Al$_{3}$Ge$_{5}$Si$_{2}$As$_{2}$ (P-4m2, #115) | PBEsol, Reuss's bound at 300 K | PBEsol-calculated K$_{Reuss}$ at 300 K 69.5 GPa
Al2Si5P3 (I-4m2) | PBEsol, Reuss's bound at 300 K | PBEsol-calculated K$_{Reuss}$ at 300 K 86.4 GPa
YbCuAs (P6$_{3}$/mmc, #194) | PBEsol, Reuss's bound at 300 K | PBEsol-calculated K$_{Reuss}$ at 300 K 69 GPa